With PBEsol on rescaled r²SCAN geometries, we obtain for a free-standing 0.66 nm thick (112) film of niobium phosphide [I41md] (thickness: 6 atomic layers, non-equivalent faces, top termination: Nb, top-side adsorbate: O (ordered, 3.4 atoms/nm²), T = 300 K, J ∥ [11-1]) (remark: not checked against measurements) a ballistic conductance per width (Fermi level shifted by -0.2 eV) of 2.02 G₀/nm, a ballistic conductance per width (Fermi level shifted by -0.1 eV) of 1.99 G₀/nm, a ballistic conductance per width (Fermi level shifted by +0.1 eV) of 2.31 G₀/nm and a ballistic conductance per width (Fermi level shifted by +0.2 eV) of 2.51 G₀/nm.
With r²SCAN, we obtain for a free-standing 4.28 nm thick (010) film of titanium disilicide [Cmcm] (31-atomic-layer slab, both surfaces Si-terminated, unrelaxed spacing of 1.99 Å to the subsurface Ti layer, T = 300 K, transport along [100]) (remark: not checked against measurements) a ballistic conductance per width of 20.6 G₀/nm, a ballistic conductance per cross-sectional area of 0.372 ×10¹⁵ S/m², a ratio to the bulk's ballistic conductance per area of 1.03 and a ratio to the bulk's conductivity (at the same constant relaxation time) of 0.951.